Simulation summary

| Compound | Space group | Method | Result |
|---|---|---|---|
| 10^20.7 cm⁻³ Al-doped 4H-SiC from growth at 1800 °C and anion share 0.7 | - | VASP (PBEsol with hybrid band edges) | log10 of the holes per cm³ 17.66; acceptor level 0.354 eV; supersaturation 0.588 eV |
| crystal of germanium grown at 900 °C with gallium impurities at a density of 10^20.55 cm⁻³ | - | VASP (PBEsol with hybrid band edges) | log10 of the holes per cm³ 20.55 |
| Ti2In2N | P-3m1, trigonal | r2SCAN+rVV10 | density 6.97 g/cm³; energy above competing phases 123 meV/atom; cohesive energy 4.87 eV/atom; states at Fermi level 0.85 per eV per atom |
| SrO | P63/mmc, hexagonal | r²SCAN | mean surface energy of the equilibrium shape 0.64 J/m²; share of the equilibrium shape on its main form of face 39 %; flatness of the equilibrium shape 1.1; elongation of the equilibrium shape 1; sphericity of the equilibrium shape 0.86; formation energy of a 5 nm particle -2.777 eV per atom |